Computed values

Crystal & Space group & Case & Theory & Remark & Result \\
\hline
tetragonal Ru$_3$Zn & I4/mmm & - & HISS+SOC & - & atomic volume 13 Å^3/atom \\
CdZn3Se4 & P-43m & - & hybrid DFT (HSE06) & - & E$_f$ -0.8 eV/atom \\
Sc2RuNi & P4/mmm & - & DFT-PBEsol & doubtful & electronic density of states near the Fermi level (within about 0.2 eV) 0.413 states/eV per atom; Fermi velocity averaged over the Fermi surface 3.862 10⁵ m/s \\
tetragonal TiNbZn$_2$ & P4/mmm & ε_[100] = -1%, uniaxial & OFR2 & - & theoretical energy gap 0.0 eV \\
Zr2V3Mn & R-3m & - & DFT-PBEsol & - & elastic stiffness c33 233.7 GPa; elastic stiffness c44 38.25 GPa; Hill-averaged Poisson ratio 0.385; longitudinal sound speed in the polycrystalline material 5.665 km s⁻¹; transverse acoustic velocity v$_T$ in polycrystalline form 2.452 km s⁻¹; Debye temperature from elastic constants 331.4 K \\
SrMgInZn & R3m & - & DFT-PBEsol & - & electronic density of states near the Fermi level (within about 0.2 eV) 0.570 states/eV per atom; Fermi velocity averaged over the Fermi surface 5.021 10⁵ m/s; modulus of rigidity (Hill average) 19.55 GPa; E$_{VRH}$ 49.48 GPa; elastic stiffness c11 70.50 GPa; elastic stiffness c12 23.96 GPa \\
cubic HfZr$_3$C & Pm-3m & - & DFT-PBEsol & - & Drude ħω_p (rms average over x, y and z) 4.125 eV; bulk resistivity × MFP, directional mean 10.27 10⁻¹⁶ Ω m²; Hill-averaged Poisson ratio 0.300; longitudinal sound speed in the polycrystalline material 5.247 km s⁻¹; transverse acoustic velocity v$_T$ in polycrystalline form 2.803 km s⁻¹; Debye temperature from elastic constants 349.2 K \\
tetragonal Zr$_2$Ta$_2$Pt & I4/mmm & - & DFT (r2SCAN) & - & out-of-plane (c-axis) ρλ product 13.71 10⁻¹⁶ Ω m² \\
triclinic NbV$_3$Au$_2$ & P-1 & - & SevenNet-l3i5 (machine-learned potential) & - & modulus of rigidity (Hill average) 37.93 GPa; E$_{VRH}$ 105.9 GPa; Γ-point frequency of the computational cell's topmost phonon branch 280.2 cm-1; Hill-averaged Poisson ratio 0.396; longitudinal sound speed in the polycrystalline material 4.420 km s⁻¹; transverse acoustic velocity v$_T$ in polycrystalline form 1.838 km s⁻¹ \\
tetragonal AgAuIn$_4$ & P4/mmm & - & PET-OMat-S (machine-learned potential) & - & lowest ω$_{opt}$(Γ) (< 0 if imaginary) 51.41 cm-1 \\
Ba2CdIn & Immm & - & HISS & - & electronic density of states near the Fermi level (within about 0.4 eV) 0.620 states/eV per atom \\
27R-SiC & R3m & uniaxial ε_[0001] = +2%, ε$_⊥$ = 0 & PET-OMat-S (machine-learned potential) & - & strain energy 6.689 meV/atom; σ$_{uniaxial}$ (tensile > 0) 10.03 GPa \\
monoclinic HgMn$_3$S$_2$Te$_2$ & Cm & - & DFT-PBEsol & - & largest atomic spin magnetic moment 3.963 μ_B \\
trigonal HfZrN$_2$ & P-3m1 & - & DFT-PBEsol & without LO-TO splitting & top zone-centre optical mode 656 cm-1 \\
tetragonal Ir$_4$CuAl$_3$ & P4/mmm & - & MACE-MPA-0 (machine-learned potential) & - & elastic stiffness c44 134.7 GPa; Hill-averaged Poisson ratio 0.309; longitudinal sound speed in the polycrystalline material 5.364 km s⁻¹; transverse acoustic velocity v$_T$ in polycrystalline form 2.818 km s⁻¹; Debye temperature from elastic constants 394.0 K \\
hexagonal HfTiNi$_6$ & P-6m2 & - & DFT-PBEsol & - & atomic volume 12 Å^3/atom \\
alpha-PbO2 & Pbcn & +0.5% uniaxial strain along [100] & PET-OMAD-S+D3(BJ) (machine-learned potential) & - & strain energy 0.092 meV/atom; σ$_{uniaxial}$ (tensile > 0) 0.445 GPa \\
tetragonal TaPt$_2$ & I4/mmm & - & DFT-PBEsol & - & E$_f$ -0.7 eV/atom \\
tetragonal La$_3$ZnN & P4/mmm & - & DFT-PBEsol & - & atomic volume 23 Å^3/atom \\
rhombohedral MgLu$_2$IrO$_6$ & R-3 & - & DFT (r2SCAN) & - & electronic density of states near the Fermi level (within about 0.2 eV) 0.444 states/eV per atom; spin polarisation in the vicinity of the Fermi level -91.64 %; largest atomic spin magnetic moment 0.517 μ_B \\
Ni3InSn2 & P6/mmm & - & DFT-PBEsol & without LO-TO splitting & top zone-centre optical mode 254 cm-1 \\
trigonal TaMoS$_3$Te & P3m1 & +2% (0001) biaxial strain & DFT (LDA) & - & electronic density of states near the Fermi level (within about 0.2 eV) 0.623 states/eV per atom; largest atomic spin magnetic moment 0.000 μ_B \\
monoclinic V$_4$Se$_3$S$_5$ & Cm & - & DFT (LDA) & - & magnetic moment per atom 0.0 Bohr magnetons per atom \\
hexagonal LiRh$_6$Si$_4$ & P-6m2 & - & hybrid DFT (HSE06) & - & atomic volume 14 Å^3/atom \\
rhombohedral Zr$_3$N$_2$ & R-3m & ε_[1-100] = +2.4%, uniaxial & DFT (r2SCAN) & - & electronic density of states near the Fermi level (within about 0.2 eV) 0.425 states/eV per atom; strain energy 7.999 meV/atom; σ$_{uniaxial}$ (tensile > 0) 7.358 GPa \\
SrRuZn & P-6m2 & - & hybrid DFT (HSE06) & without LO-TO splitting & top zone-centre optical mode 214 cm-1 \\
InGa4P5 & Imm2 & - & LC-ωPBE & - & theoretical energy gap 6.5 eV \\
AuC2N3 & Cmcm & - & r2SCAN+D3(BJ) & - & density 5.346 g/cm³; mean nearest-neighbour distance 1.317 Å; unit-cell parameter a 3.369 Å; cell parameter along the b axis 5.802 Å; lattice constant c 16.71 Å \\
orthorhombic La$_3$Y$_3$Zn$_3$AlTl$_2$ & Imm2 & - & DFT-PBEsol & - & electronic density of states near the Fermi level (within about 0.4 eV) 0.804 states/eV per atom \\
rhombohedral BaIr$_2$Cd & R-3m & - & PET-OMat-S (machine-learned potential) & without LO-TO splitting & top zone-centre optical mode 214 cm-1 \\
rhombohedral BaPd & R-3m & - & DFT-PBEsol & - & theoretical energy gap 0.0 eV \\
Sr3CaSe4 & Cmmm & - & DFT (r2SCAN) & - & harmonic mean of the directional hole effective masses 0.457 m_e; Γ-point frequency of the computational cell's topmost phonon branch 200.3 cm-1 \\